1. monoclinic Rh2CuAl8 (space group #12), neutral rhodium vacancy defect (VRh), relative to the pure elements, supercell of 33 atoms: r2SCAN defect formation energy 3.8 eV
2. hexagonal SrCaNI (space group #186), neutral nitrogen vacancy defect (VN), relative to the pure elements, supercell of 32 atoms: PET-OMat-S+D3(BJ) (machine-learned potential) defect formation energy 3.2 eV
3. AgTl3Te2 (space group P21/c), neutral Tl-on-Ag antisite, 24-atom cell, from the pure elements: HSE06 (remark: doubtful: it includes the strain energy of another functional's geometry) defect formation energy 0.4 eV
4. tetragonal CaTi2Ir2 (space group #139), neutral iridium interstitial (Ir_i), relative to the pure elements, supercell of 25 atoms: HSE06 (remark: doubtful: it includes the strain energy of another functional's geometry) defect formation energy 0.8 eV
5. Na2UTe2O10 (space group C2/m), neutral O vacancy (site 4 of 5), 30-atom cell, from the pure elements: HSE06 (remark: doubtful: it includes the strain energy of another functional's geometry) defect formation energy 1.7 eV
6. orthorhombic MgY2S4 (space group #36), neutral yttrium vacancy defect (VY) (6-fold site), relative to the pure elements, supercell of 28 atoms: PET-OMat-S (machine-learned potential) defect formation energy 8.7 eV
7. tetragonal CsSrF3 (space group #127), neutral cesium interstitial (Cs_i), relative to the pure elements, supercell of 30 atoms: PBEsol defect formation energy 4.0 eV
8. tetragonal AuCu2In (space group #119), neutral gold vacancy defect (VAu), relative to the pure elements, supercell of 36 atoms: optPBE-vdW (remark: doubtful: it includes the strain energy of another functional's geometry) defect formation energy 0.5 eV